{"formula": "AlB2N2P", "sg": "I-4m2", "case": "uniaxially strained by +3% along [110]", "xc": "PET-OMAD-S+D3(BJ) (machine-learned potential)", "strain energy Es [meV/atom]": 7.562, "uniaxial stress σ (positive in tension) [GPa]": 8.540}
{"formula": "BaMgOPo", "sg": "P6_3mc", "case": "+2% isotropic strain within the (0001) plane", "xc": "PET-MAD-S 1.6 (machine-learned potential)", "strain energy Es [meV/atom]": 6.039, "mean in-plane stress σ∥ (positive = tensile) [GPa]": 1.687}
{"formula": "ordered Mg0.25Cd0.75O", "sg": "P-43m", "case": "uniaxially strained by -0.75% along [110]", "xc": "DFT (PBEsol)", "strain energy Es [meV/atom]": 0.164, "uniaxial stress σ (positive in tension) [GPa]": -0.474}
{"formula": "ordered Ga0.25Al0.75As", "sg": "P-43m", "case": "-3% isotropic strain within the (001) plane", "xc": "PET-OMat-S+D3(BJ) (machine-learned potential)", "strain energy Es [meV/atom]": 14.43, "mean in-plane stress σ∥ (positive = tensile) [GPa]": -3.505}